First-principles data

When atomic site-swapping disorder in CuAl2 [I4/mcm, tetragonal] (S_LRO = -0.01, versus 1 for the ordered crystal and 0 for random site occupancy) is calculated with DFT (PBEsol) (remark: the lattice partly rebuilt itself on relaxing; a cell changed shape, which a film might not allow), the shortest distance from Cu to the nearest Cu is 2.41 Å, the shortest distance from Cu to the nearest Al is 2.36 Å and the shortest distance from Al to the nearest Al is 2.55 Å.

We ran DFT (PBEsol) on Cu20Si80 in amorphous form (quenched from the melt) (remark: not fully relaxed; a learned potential made the glass) and found that its shortest distance from Cu to the nearest Cu is 2.39 Å, its shortest distance from Cu to the nearest Si is 2.27 Å and its shortest distance from Si to the nearest Si is 2.27 Å.